Computed values

Calculations on ordered Sc0.4Ga0.6N [Imm2] (on the lattice of Sc2Al3N5) with GGA-PBEsol (remark: without LO-TO splitting) yield a highest-frequency Γ mode without LO–TO splitting of 717 cm-1.

With rVV10, we obtain for C4N6 [Cmce] (at 6 GPa) (remark: without LO-TO splitting) a highest-frequency Γ mode without LO–TO splitting of 2292 cm-1.

Calculations on H2HgF4 [C2/m] (at 6 GPa) with optB88-vdW (remark: without LO-TO splitting) yield a highest-frequency Γ mode without LO–TO splitting of 1756 cm-1.

With EAM (force field), we obtain for Ta4NiCo [I422] (remark: without LO-TO splitting) a highest-frequency Γ mode without LO–TO splitting of 302 cm-1.